[HSE06] ZnGa₃ON₃ [P1]: calculated band gap = 2.61 eV
[r2SCAN] CaPdAs [Pnma], (101) surface (remark: on (101), nearest to Pd): barrier to splitting gaseous H2 in r2SCAN = 0.21 eV
[the study of a defect (r2SCAN, along one configuration coordinate)] Mg2TeSe [I-42d], As on Se's site: room-temperature width of the acceptor's emission band = 0.38 eV, defect's Huang-Rhys factor = 14.9
[r2SCAN] La₂Mo₃O₁₂ [P-42₁m], (001) surface: surface energy = 0.50 J/m2